1. ordered ZnS0.5Te0.5 (P3m1), [0001] axis strained uniaxially by +3%: HSE calculated smallest valence-to-conduction band gap at the same k-point 1.077 eV
2. Lu2CrO6 (I-42m), +3% shear strain between [110] and [001]: revTPSS calculated band gap Eg 2.24 eV
3. Cs3KAuCl3 (P4/mmm): MACE-MPA-0 (machine-learned potential) S-wave velocity of the polycrystalline material 1.304 km/s, elastic-constant Debye temperature TD 124.3 K
4. Zr2PtS6 (P-3m1), +3% [1-100] uniaxial strain, lateral dimensions fixed: LAK calculated band gap Eg 1.07 eV
5. Cu2CdSiS4 (Pc): PET-OMat-S (machine-learned potential) compression modulus 71 GPa
6. HgPb2I2Cl2 (Cm): GGA-PBEsol S-wave velocity of the polycrystalline material 0.955 km/s, elastic-constant Debye temperature TD 95.29 K
7. ZnPd3 (I4/mmm): LDA (VWN) density of states N(E) averaged over approximately EF ± 0.2 eV 0.883 states/eV per atom, average Fermi velocity 2.655 10⁵ m/s
8. Li3Sc3Ag3Al2Ga (Imm2): rev-vdW-DF2 (remark: doubtful: it includes the strain energy of another functional's geometry) alloy formation enthalpy from the F-43m parent compounds LiScAgAl and LiScAgGa -0.098 meV/atom
9. SrCu2Ga (C2/m): MACE-MPA-0 (machine-learned potential) highest Γ-point phonon frequency of the simulation cell 208.6 cm-1
10. Ti3MoSi2 (Fmm2): r²SCAN mean atomic volume 15.0 Å³ per atom
11. NiPbF6 (R-3): DFT-LDA net spin moment 0.25 Bohr magnetons per atom
12. Mg5ZnTe2SSe3 (P1): GGA-PBEsol directionally averaged hole effective mass (harmonic mean) 0.509 m_0, GH 14.79 GPa, polycrystalline Young's modulus (Hill) 40.01 GPa, highest Γ-point phonon frequency of the simulation cell 326.2 cm-1, alloy formation enthalpy from the R3 parent compounds Mg5ZnS3Se3 and Mg5ZnTe3Se3 -1.089 meV/atom, Hill-averaged Poisson ratio 0.352
13. Tl2CaGeS4 (I-42m): r2SCAN+SOC me* 0.55 m_0
14. Rb2YScS4 (P-3m1): PET-MAD-S 1.6 (machine-learned potential) compression modulus 48 GPa
15. Y2CoNiB2N2 (P-4m2): HLE17 density of states N(E) averaged over approximately EF ± 0.2 eV 0.364 states/eV per atom
16. Al3P2As (I-4m2), +3% biaxial strain in the (001) plane: r2SCAN+D4 calculated smallest valence-to-conduction band gap at the same k-point 2.044 eV